Simulation summary

Task: estimate the HSEsol result for a sheet of MnTe2 (P-3m1) (3 layers).
Answer: magnetization M 1.03 μB/atom

Q: What does GGA-PBEsol give for the (110) surface of MnCo3Al4 (P4/mmm) (8.0 Å film)?
A: The magnetization M is 0.30 μB/atom.

Task: estimate the LDA result for AuNi (P4/nmm).
Answer: magnetization M 0.20 μB/atom

Q: What does GGA-PBEsol give for NiWO4 (P2/c) (remark: not the ground state)?
A: The magnetization M is 0.33 μB/atom.